Simulation summary

With HSE06 hybrid DFT, we obtain for an interstitial H atom neighboring Ti on the Al site in AlN (aluminium nitride) (charge -2, spin 1, about Cs symmetry, nucleus: Al with 4 N at 1.83 to 1.91 Å, 3.23 Å from the atom with the most spin, mean of 2 alike) (remark: the isotropic part lacks core polarization) an isotropic ²⁷Al hyperfine coupling a of 5.45 MHz and an axial ²⁷Al hyperfine coupling b (A∥ = a + 2b) of 0.52 MHz.
Calculations on Zn on the Al site neighboring Y on the Al site in alpha-aluminum(III) oxide (charge 0, spin 1/2, about C1 symmetry, nucleus: Al with 6 O at 1.85 to 1.96 Å, 1.92 Å from the atom with the most spin) with r2SCAN on HSE06 geometries (remark: the isotropic part lacks core polarization) yield an isotropic ²⁷Al hyperfine coupling a of -15.7 MHz and an axial ²⁷Al hyperfine coupling b (A∥ = a + 2b) of 1.03 MHz.